## Ge3Si3N8 (R3), Bi substituting for Ge, 1 in 6
MACE-MPA-0+D3(BJ) (machine-learned potential) results
substitution energy E_sub: 3.38 eV

## MgAl2O4 (Cmcm), Ni substituting for Al, 1 in 20
HSE results
substitution energy E_sub: 5.25 eV

## fergusonite YNbO4 (C2/c), Se substituting for Nb, 1 in 4
DFT-LDA results
remark: doubtful: it includes the strain energy of another functional's geometry
substitution energy E_sub: 8.71 eV

## Zr2VS4Te2, P_Te center (next to 2 V and 1 Zr) in a sheet, 1 of 6 replaced
HSE results
remark: doubtful: it includes the strain energy of another functional's geometry
substitution energy E_sub: 1.64 eV